Task: estimate the DFT (r2SCAN) result for Mg4NiIn in Immm.
Answer: ε$_2$ at 0.5 eV excluding the intraband (Drude) term 67, ε$_2$ at 0.75 eV excluding the intraband (Drude) term 41, ε$_2$ at 1 eV excluding the intraband (Drude) term 62, ε$_2$ at 1.25 eV excluding the intraband (Drude) term 65, ε$_2$ at 1.5 eV excluding the intraband (Drude) term 46 and ε$_2$ at 2 eV excluding the intraband (Drude) term 25

Task: estimate the r²SCAN+rVV10 result for the yttrium iridium arsenide Y$_6$IrAs$_2$ in P$\bar{6}$2m, hexagonal.
Answer: Fermi-level DOS including spin-orbit effects 0.40 per eV per atom

Task: estimate the DFT (r2SCAN) result for DyMo6Se8 in R-3.
Answer: bulk modulus 81 GPa

Q: What does DFT (r2SCAN) give for intermetallic Nb$_4$W$_5$ in I4/mmm, tetragonal?
A: The real relative permittivity (n² − k²) at 633 nm is -3.8 and the imaginary permittivity ε″ at 633 nm is 24.

Q: What does hybrid DFT (HSE06) give for the barium lanthanum manganese oxide BaLa$_3$Mn$_4$O$_{12}$ in Pmm2, orthorhombic?
A: The calculated spin-resolved band gap (one channel) is 4.73 eV.

Task: estimate the DFT (r2SCAN) result for HfTa2Si2 in P4/mbm.
Answer: modulus of rigidity (G) 133 GPa, Young's modulus 327 GPa, Poisson's coefficient ν 0.23, D$_{calc}$ 12.2 g/cc, inverse volume compressibility 200 GPa and universal anisotropy index (5G_V/G$_R$ + K$_V$/K$_R$ − 6) 0.08

Q: What does r²SCAN+rVV10 give for the lead magnesium bromide PbMg$_3$Br$_8$ in R$\bar{3}$m, rhombohedral?
A: The electron mass m* in the basal (ab) plane is 0.42 m0 and the c-axis electron effective mass is 23 m0.

Task: estimate the r²SCAN shifted to the HSE06 gap result for MgGa2S4 in P-42m.
Answer: direct optical absorption onset E$_{onset}$ at 1 μm⁻¹ 3.35 eV, calculated absorption onset energy minus bandgap 0.10 eV, direct optical absorption onset E$_{onset}$ at 10 μm⁻¹ 4.54 eV, α$_{dir}$(589 nm) 0.00 per μm and ideal PCE at 0.5 μm absorber thickness (direct transitions only) 1.9 %

Task: estimate the DFT (r2SCAN) result for intermetallic CoNi$_9$Cu$_2$ in P4/mmm, tetragonal.
Answer: volume magnetization μ$_{0M}$ 0.71 T and P(E$_F$) -65 %

Task: estimate the DFT (r2SCAN) result for intermetallic Ta$_2$CrMn$_3$ in R$\bar{3}$m, rhombohedral.
Answer: volume magnetization μ$_{0M}$ 0.64 T and P(E$_F$) 43 %

Q: What does DFT (r2SCAN) give for I1 O2 Sb1 Sr1 in Cmcm, orthorhombic?
A: The number of electrons in occupied 5s states per Sb atom is 1.6, the mean energy of the filled antimony 5s states measured from the valence band edge is -6.53 eV, the number of electrons in occupied 5p states per Sb atom is 1.6, the mean energy of the filled antimony 5p states measured from the valence band edge is -3.77 eV, the number of electrons in occupied 2p states per O atom is 5.1 and the mean energy of the filled oxygen 2p states measured from the valence band edge is -3.29 eV.

Q: What does r²SCAN+rVV10 give for MnTiSe3 in P21/m?
A: The abs(C$_Q$) for Ti is 4.64 MHz and the Ti NQR frequency ν$_{NQR}$ (highest line) is 0.963 MHz.

Q: What does r²SCAN shifted to the HSE06 gap give for B2 Fr1 O6 Pa1 in Pmn2$_1$, orthorhombic?
A: The direct optical absorption onset E$_{onset}$ at 1 μm⁻¹ is 5.73 eV, the calculated absorption onset energy minus bandgap is 0.52 eV, the direct optical absorption onset E$_{onset}$ at 10 μm⁻¹ is 5.88 eV, the α$_{dir}$(589 nm) is 0.00 per μm and the ideal PCE at 0.5 μm absorber thickness (direct transitions only) is 0.0 %.

Q: What does r²SCAN+U give for the barium cobalt ruthenium oxide BaCoRuO$_5$ in P$\bar{1}$, triclinic?
A: The modulus of rigidity (G) is 54.6 GPa, the Young's modulus is 136 GPa, the Poisson's coefficient ν is 0.25, the D$_{calc}$ is 6.03 g/cc, the inverse volume compressibility is 76.5 GPa and the universal anisotropy index (5G_V/G$_R$ + K$_V$/K$_R$ − 6) is 1.9.

Task: estimate the DFT (r2SCAN) result for the scandium cobalt phosphide ScCo$_2$P$_2$ in P4/nmm, tetragonal.
Answer: real relative permittivity (n² − k²) at 633 nm 6.8 and imaginary permittivity ε″ at 633 nm 16

Q: What does r²SCAN+rVV10 give for La6In2ON in Fm-3m?
A: The color coordinate L* is 79, the CIELAB a* is 5, the CIE b* is 0.00 and the chroma C* is 5.